First-principles data

Compound  Space group  System  Theory  Remark  me* [m₀]
monoclinic benzene (C6H6)  -  under biaxial strain of +1.5% in the (001) plane  PBEsol+D3(BJ)  -  1.53
C12H8AgN5O3  C2  -  GGA-PBEsol  doubtful  3.40